Computed values

hexagonal Ca2GeNi3 in P6_3/mmc; r²SCAN; electrons per atom (filled shells, Ni 3d) 9.0; band centre from the Fermi level (filled shells, Ni 3d) -1.58 eV; electrons per atom (filled shells, Ge 4s) 1.6; band centre from the Fermi level (filled shells, Ge 4s) -8.92 eV; electrons per atom (filled shells, Ge 4p) 3.6; band centre from the Fermi level (filled shells, Ge 4p) -3.13 eV
monoclinic Ge2Pd8Se in C2/m; r²SCAN; electrons per atom (filled shells, Se 4p) 4.3; band centre from the Fermi level (filled shells, Se 4p) -5.26 eV